First-principles data

| Formula | Space group | Method | Remark | Enthalpy of mixing ΔH_mix from the C2/c end members CsNaZnO2 and CsNaMgO2 [meV atom⁻¹] |
|---|---|---|---|---|
| ZnMgNa2Cs2O4 | C2, #5 | rev-vdW-DF2+U | doubtful: it includes the strain energy of another functional's geometry | -0.936 |